First-principles data

Crystal; Symmetry; System; Theory; Remark; Aluminum-27 A-tensor principal value closest to zero [MHz]; Principal ²⁷Al hyperfine coupling of second-largest magnitude [MHz]; Largest-magnitude principal component of A(²⁷Al) [MHz]
AlN; -; S-vacancy pair (SN–VAl), charge +1, spin 3/2, about Cs symmetry, nucleus: Al with 4 N at 1.88 to 1.90 Å, 1.9 Å from the atom with the most spin, mean of 2 alike; HSE06; "the ground state is unsure; the isotropic part lacks core polarization"; -7.61; -8.66; -8.91
alpha-Al2O3; No. 167; Cr on the Al site (CrAl), charge +1, spin 1, about C1 symmetry, nucleus: Al with 6 O at 1.85 to 1.96 Å, 3.27 Å from the atom with the most spin; HSE06; the isotropic part lacks core polarization; 3.77; 3.88; 6.37